DFT results

Compound & System & Method & Length of the Ti-N bond being cleaved [Å] & Mayer bond order for the Ti-N bond being cleaved & Length of the Si-H bond being cleaved [Å] & Mayer bond order for the Si-H bond being cleaved & Forming Ti–H bond length [Å] & Mayer bond order (MBO) of the Ti–H bond being formed \\
\hline
transition state of the gas-phase ligand exchange Ti(N(CH3)2)4 + SiH(CH3)3 → TiH(N(CH3)2)3 + Si(CH3)3(N(CH3)2) & singlet path & ωB97X-D3(BJ) & 2.06 & 0.65 & 1.56 & 0.61 & 1.92 & 0.28 \\